DFT results

[rev-vdW-DF2] adsorbate-free anatase TiO2(101), ordered monolayer of the phosphonic acid C11H23O3P (R-PO(OH)2 → RPO3H* + H*, R = undec-10-enyl, H* on a surface anion) (remark: this kind of calculation missed its lab check; at one density or more, protons moved, so the layer isn't quite the equation's product): optimal packing density among 2.58, 3.45 and 5.17 (lowest energy per molecule) = 2.58 molecules/nm²
[optB88-vdW//rev-vdW-DF2] reaction Hf(MeCp)* → Hf* + (MeCp)* on Si-terminated HfSi(210) (axes b < c < a) (remark: this method puts whole depositions too far uphill): reaction energy with each species adsorbed separately = 1.44 eV
[DD-PBE0 on HSE06 geometries] monoclinic ZrO2 [P21/c, No. 14], Nb_Zr-Sc_Zr complex, charge -1, spin 1/2, about C1 symmetry, nucleus: Sc with 7 O at 2.07 to 2.32 Å, part of the defect, 3.87 Å from the atom with the most spin (remark: not checked against measurements): scandium-45 quadrupole coupling constant (QCC) = -8.90 MHz
[rev-vdW-DF2] amorphous InGaZnO4 surface carrying 6.9 × 10¹⁴ OH/cm², band of the Si-O stretch of O bonded to Ga and Si (mixed with the Si-O stretch of OH bonded to Si; one mode per cell) at the reacting site after the step O-Si(SiCl3)Cl2* + H2O → O-Si(SiCl3)Cl(OH)* + HCl (earlier: Si2Cl6 binds at O-H and loses Cl as HCl; SiCl3 = trichlorosilyl), 1.2 nm² surface cell (remark: one small patch, and a learned potential made the glass; the product may have lower forms): mean internuclear distance r of the bonds taking part in the stretch = 1.615 Å
[r2SCAN on r2SCAN+rVV10 geometries] bare Cu(111), C atom (bonded to 3 H and C; 3.5 Å above the adsorbate-free surface's top heavy atom; one of 3 alike) of intact adsorbed Si(OEt)4, coverage 0.67 per nm²: Q_Bader of C (ground state) = -0.01 e, C Bader charge (core-hole state, incl. hole charge) = -1.13 e, Bader electrons gained by the adsorbate upon core-hole creation (overestimates the charge transfer) = 0.29, spread of initial-state C 1s binding-energy shifts over like sites (maximum minus minimum) = 0.10 eV
[LAK on r2SCAN geometries] amorphous In-Ga oxide (In:Ga = 1:2), O atom (of a hydroxyl; neighbours Ga at 1.90 Å (which has 3 O), Ga at 1.94 Å (5 O); H at 0.973 Å; 0.97 Å from the defect) at interstitial H (charge -1; as a hydroxyl; nearest metals Ga at 2.5 Å, Ga at 2.6 Å, In at 2.8 Å, In at 3.0 Å and In at 3.1 Å) (remark: such values missed their lab check; a learned potential made the glass; metals trap two of the electrons, and in HSE06 such forms are almost never as stable as charge +1; includes a lasting rearrangement of the glass; the sign means little, as η is near 1): NQCC C_Q for ¹⁷O = -7.07 MHz, asymmetry parameter η of the electric field gradient tensor = 0.93
[DD-PBE0 on HSE06 geometries] 4H-SiC, P_C-O_i complex, 4H polytype, charge 0, spin 1/2, on the quasi-cubic site of C, about C1 symmetry, nucleus: C with 4 Si at 1.87 to 1.89 Å, 4.44 Å from the atom with the most spin (remark: this charge is never the stable one; probably depends on the cell's size; sensitive to the k-mesh): A_iso(¹³C) = 36.9 MHz, axial component b of the carbon-13 hyperfine tensor (A∥ = a + 2b) = 0.55 MHz, net spin within the atom's Voronoi cell = 0.012 electrons
[HSE] monoclinic HfO2 [P21/c], interstitial Rh, in its lowest form at each charge (remark: the supercell may bias an open shell's anisotropy; not checked against measurements): (+2/+1) charge transition level above the VBM at -1.5% hydrostatic volume change = 2.214 eV, (+2/+1) charge transition level above the VBM at +1.5% hydrostatic volume change = 2.184 eV, (+2/+1) charge transition level above the VBM at -2% biaxial strain in the (001) plane = 2.409 eV, (+2/+1) charge transition level above the VBM at +2% biaxial strain in the (001) plane = 2.052 eV, (+2/+1) charge transition level above the VBM at -1% strain under uniaxial stress along [100] = 2.291 eV, (+2/+1) charge transition level above the VBM at +1% strain under uniaxial stress along [100] = 2.092 eV
[GGA-PBEsol] S-on-Mo substitution at the tetragonal-MoSi2(110)/Ru(0001) coincidence interface, interfacial solute density of one atom per 1.24 nm², 7:19 surface cells in coincidence at 4.2°, ruthenium layer strained by 1.6% and 1.3% (remark: not checked against measurements; an idealized interface, with no sites tried inside the Ru): lowest segregation energy, referenced to a substitutional site in bulk MoSi2 (negative values favour segregation) = -2.99 eV
[optB86b-vdW on r2SCAN geometries] cubic Ni3Si [Pm-3m, No. 221], interstitial Co diffusion (remark: not checked against measurements): migration barrier within the (010) plane = 0.28 eV, barrier to long-range 3D migration = 1.45 eV, formation energy of the highest transition state for Co migration, referenced to bulk Co = 3.92 eV
[harmonic transition-state theory on RPBE//rev-vdW-DF2] reaction Ru(dmbd)(CO)3* → Ru(CH3C(CH2)C(CH2)CH2)(CO)3* + H* on Ru(10-15), dmbd: 2,3-dimethylbutadiene (remark: it probably has a faster way to split): log10 of the forward rate coefficient in s⁻¹ at 200 °C = 6.9, log10 of the forward rate coefficient in s⁻¹ at 300 °C = 7.9, log10 of the forward rate coefficient in s⁻¹ at 400 °C = 8.6, 300 °C reverse rate constant per site at unit coverages, log10(k/s⁻¹) = 8.4, log10 of the reactive uptake coefficient per gas-surface collision at T = 300 °C = 0.0
[ωB97X-D3(BJ)] gas-phase silylation Co(acac)2 + Si2H6 → Co(SiH3)(acac) + SiH3OC(CH3)(CHC(CH3)(O)), acac: acetylacetonate: first reactant's reacting Co–O bond length = 1.95 Å, Mayer's bond order for the reacting cobalt-oxygen bond in the first-listed reactant = 0.97, q_Hirshfeld(Co) in the first reactant = 0.43 e, interatomic distance of the second reactant's Si–Si bond involved in the reaction = 2.33 Å, Mayer bond index of the reacting Si–Si bond of the second reactant = 0.95, second reactant's Hirshfeld charge on the reaction-site silicon atom = 0.2 e